DFT results

* ordered NbS₀.₇₅Se₁.₂₅ [P3m1], biaxially strained by -3% in the (0001) plane: GFN1-xTB (tight binding) cell volume per atom 16.0 Å³/atom
* Sr₂HfPbO₆ [Amm2]: DFT (LDA) conduction-band effective mass 0.26 m0
* HfZr₂SiO₈ [C2/m]: SevenNet-0+D3(BJ) (machine-learned potential) lowest zone-center optical phonon frequency (negative if imaginary) 66.83 cm⁻¹
* Ga2AlN3 [Imm2], -1% uniaxial strain along [010]: DFT (r2SCAN) cell volume per atom 11.0 Å³/atom
* ordered Sc₀.₂₅In₀.₂₅Al₀.₅N [P2/m], biaxially strained by +2% in the (001) plane: hybrid DFT (HSE06) calculated band gap 2.95 eV
* niobium phosphide [P-6m2], (10-10) plane strained biaxially by -2.25%, remaining dimensions unchanged: DFT (r2SCAN) lowest zone-center optical phonon frequency (negative if imaginary) 356.7 cm⁻¹
* ScAu₂FeO₄ [C2/m]: DFT (r2SCAN) (remark: doubtful) conduction-band effective mass 2.92 m0
* cadmium(II) oxide, two-dimensional crystal: HSE03 calculated band gap 0.89 eV